formula & symmetry & case & method & remark & result \\
\hline
RuTlF6 & R-3, No. 148 & Co_{Ru}, 1 of 4 replaced & MS0 & - & cell spin magnetic moment 11 μB; maximum local spin moment 2.147 μB \\
Cs4RhO4 & I4/m & N substituting for O, 1 in 16 & HSE & not the ground state & calculated widest gap in the density of states around E_F 1.846 eV; calculated ε(lowest unoccupied) − ε(highest occupied) 1.846 eV; cell spin magnetic moment 9 μB; maximum local spin moment 1.548 μB \\
Ni2VPO7 & Cm & - & r²SCAN & - & maximum local spin moment 1.685 μB \\
KInGe2O6(001) & C2/c, No. 15 & film thickness 10.9 Å & MACE-MPA-0 (machine-learned potential) & - & surface energy γ 0.88 J/m² \\
IrNi2AgO6 & R3, No. 146 & - & GGA-PBEsol & doubtful & formation energy -0.61 eV per atom \\
Ta11Nb & Cmmm & (010) surface, 20.9 Å film & HSE & - & work function Φ 4.93 eV \\
Pt4AuZn10 & C2/m & neutral Au-on-Pt antisite (site 1 of 2), 45-atom cell & HSE & - & density of states within about 0.4 eV of the Fermi energy 0.279 states/eV per atom \\
W2N3 & P6_3/mmc, No. 194 & S_{N} (3-fold site), 1 of 24 replaced & rVV10 & - & density of states within about 0.4 eV of the Fermi energy 0.366 states/eV per atom \\
K2LaO6I & Fm-3m, No. 225 & v_{O}×, 40-atom cell, chemical potentials of the pure elements & GGA-PBEsol & - & E_f 2.32 eV \\
CuO2F2 & C2/m, No. 12 & Sn_{Cu}, 25% Sn doping & r²SCAN+D3(BJ) & - & maximum local spin moment 0.656 μB \\
V2Ta3Nb2C7 & R3m, No. 160 & O_{C} (site 3 of 7), 14.3% O doping & rev-vdW-DF2 & - & density of states within about 0.4 eV of the Fermi energy 0.478 states/eV per atom \\
Mg4AgGa5(101) & P4/mmm, No. 123 & film thickness 8.9 Å & GGA-PBEsol & - & density of states within about 0.2 eV of the Fermi energy 0.396 states/eV per atom \\